{"formula": "A15 IrMo3", "case": "point defect Bi_{Mo}, 1 of 24 replaced", "xc": "PBEsol", "electronic density of states near the Fermi level (within about 0.4 eV) [states/eV per atom]": 1.051}
{"formula": "CdGe2O5", "sg": "P-1", "case": "(100) surface, 9.7 Å film", "xc": "HSEsol", "electron affinity [eV]": 4.64}
{"formula": "PdTeO3", "sg": "P21/m", "case": "sheet, 1 layer", "xc": "r2SCAN+rVV10", "CBM effective mass [m0]": 1.33}
{"formula": "LaMg8(1 1 0) surface", "sg": "I4/mmm, No. 139", "case": "13.6 Å thick film", "xc": "HSE06", "remark": "doubtful: it includes the strain energy of another functional's geometry", "surface energy [J/m^2]": 0.76}
{"formula": "ordered Cs0.25K0.25Rb0.5CaAs", "sg": "I4mm, No. 107", "xc": "r²SCAN", "median optical excitation energy [eV]": 4.202, "mixing enthalpy with respect to P4mm CsRbCa2As2 and P4mm KRbCa2As2 [meV per atom]": 0.886}
{"formula": "AsCa2NZn(0 1 0) surface", "sg": "P2_1/m, No. 11", "case": "3.8 Å thick film", "xc": "HSE06", "electron affinity [eV]": 1.95}
{"formula": "Fe2S2Tl", "sg": "I4/mmm, No. 139", "xc": "PBEsol", "atomic volume [Å³/atom]": 16.8}
{"formula": "RuCo2CuAl4", "sg": "P4/mmm", "case": "Ga substituting for Co (site 1 of 2), 1 in 8", "xc": "HSE06", "substitution energy [eV]": 1.50}
{"formula": "AuFe16Ir", "sg": "C2/m, No. 12", "xc": "EV93", "calculated band gap E_g [eV]": 0.00}
{"formula": "AuNbZr2(1 1 0) surface", "sg": "P4/mmm, No. 123", "case": "9.7 Å thick film", "xc": "HSE06", "remark": "doubtful: it includes the strain energy of another functional's geometry", "surface energy [J/m^2]": 1.78}
{"formula": "BaGa2Ni3", "sg": "P-1, No. 2", "xc": "PBEsol", "elastic Debye temperature θ_D [K]": 253.0}
{"formula": "ordered CuSbSe0.75S0.25Te", "sg": "Pm, No. 6", "xc": "r2SCAN+D3(BJ)", "remark": "doubtful: it includes the strain energy of another functional's geometry", "E_form [eV/atom]": -0.11}
{"formula": "Al4CoNi4Ti(0 1 0) surface", "sg": "Cm, No. 8", "case": "4.1 Å thick film", "xc": "r2SCAN+rVV10", "electronic density of states near the Fermi level (within about 0.2 eV) [states/eV per atom]": 0.683}
{"formula": "NaAgGa2Se4", "sg": "I-4", "xc": "r²SCAN", "E_form [eV/atom]": -0.77}
{"formula": "In2Al3P2As3", "sg": "Imm2", "case": "(100) surface, 6.1 Å film", "xc": "TASK", "electron affinity [eV]": 4.43}
{"formula": "Au2F8Mg", "sg": "C2/m, No. 12", "xc": "rVV10", "E_form [eV/atom]": -1.82}
{"formula": "SrPb3Ba2B2N6", "sg": "I4mm", "xc": "r²SCAN", "orientationally averaged effective hole mass (harmonic average) [m0]": 0.298, "median optical excitation energy [eV]": 3.976}
{"formula": "Cu3MgZn2", "sg": "P6_3/mmc, No. 194", "xc": "PET-OMat-S (machine-learned potential)", "bulk modulus [GPa]": 88}
{"formula": "CuNi5Ag6Al4", "sg": "Fmm2", "xc": "r²SCAN", "mass density [g/cm3]": 8.323, "avg. NN distance r_NN [Å]": 2.602, "unit cell dimension a [Å]": 8.636, "unit cell dimension b [Å]": 11.01, "lattice parameter c [Å]": 9.330, "avg. distance from Cu to its 12 NNs [Å]": 2.699}
{"formula": "Ag2In5Sr", "case": "film with its surfaces parallel to the (010) planes, roughly 12 angstroms thick, using the ordered phase's crystallographic axes, outermost indium atoms replaced by thallium", "xc": "PBEsol", "work function φ [eV]": 3.82}
{"formula": "Y2CI2", "sg": "P-3m1", "case": "neutral Y vacancy, 45-atom cell", "xc": "r2SCAN+D3(BJ)", "net spin magnetic moment per cell [μ_B]": 3}
{"formula": "FeSc5", "sg": "C2/m, No. 12", "xc": "MACE-MPA-0 (machine-learned potential)", "bulk modulus [GPa]": 48}
{"formula": "strontium zincate(1 0 0) surface", "sg": "Pna2_1, No. 33", "case": "9.4 Å thick film", "xc": "vdW-DF-cx", "remark": "doubtful: it includes the strain energy of another functional's geometry", "surface energy [J/m^2]": 0.99}
{"formula": "CoHfIrSc(1 1 0) surface", "sg": "F-43m, No. 216", "case": "9.0 Å thick film", "xc": "HSE06", "magnetic moment [μB per atom]": 0.16}
{"formula": "AlB2-type chromium diboride", "sg": "P6/mmm, No. 191", "case": "point defect Sn_{Cr}, 25% Sn-doped", "xc": "PBEsol", "electronic density of states near the Fermi level (within about 0.4 eV) [states/eV per atom]": 0.512, "spin polarization near the Fermi level [%]": 30.33, "net spin magnetic moment per cell [μ_B]": 5.523, "maximum site-projected spin moment [μ_B]": 1.863}
{"formula": "Ca4Ga3Mg", "sg": "P4/mmm, No. 123", "case": "point defect Hg_{Ga} (site 1 of 3), 1 of 12 replaced", "xc": "r²SCAN", "unit cell dimension a [Å]": 5.247, "lattice parameter c [Å]": 7.455, "mean dopant–neighbour distance over the 8 closest atoms [Å]": 3.189, "relative change in volume per atom [%]": 0.674}
{"formula": "AlIr2Mo", "sg": "P4/mmm, No. 123", "xc": "HISS", "electronic density of states near the Fermi level (within about 0.2 eV) [states/eV per atom]": 0.178, "average band velocity magnitude at E_F [10⁵ m/s]": 10.78}
{"formula": "Pd6SiZn(1 0 0) surface", "sg": "I4/mmm, No. 139", "case": "10.1 Å thick film", "xc": "r2SCAN+rVV10", "remark": "doubtful: it includes the strain energy of another functional's geometry", "surface energy [J/m^2]": 1.74}
{"formula": "H6Mg2Sr", "sg": "P4/mmm, No. 123", "case": "point defect V_{Mg}^{0}, 72-atom supercell", "xc": "DD-r2SCANH", "remark": "doubtful: the moment doesn't fit the electron count, so bands are partly filled on this k-mesh", "calculated largest energy gap near the Fermi level [eV]": 2.034, "calculated energy separation between the highest filled and lowest empty states [eV]": 0.000, "net spin magnetic moment per cell [μ_B]": 1, "maximum site-projected spin moment [μ_B]": 0.738}
{"formula": "Mg6InBi5", "sg": "P-1", "case": "(010) surface, 6.5 Å film", "xc": "PBEsol", "work function φ [eV]": 4.06}
{"formula": "HfPtSe3Te", "sg": "Cm, No. 8", "xc": "HISS", "remark": "doubtful", "calculated band gap E_g [eV]": 0.36}
{"formula": "CaScSe2(11-20) surface", "sg": "R-3m, No. 166", "case": "3.9 Å thick film", "xc": "HSE06", "calculated band gap E_g [eV]": 0.00}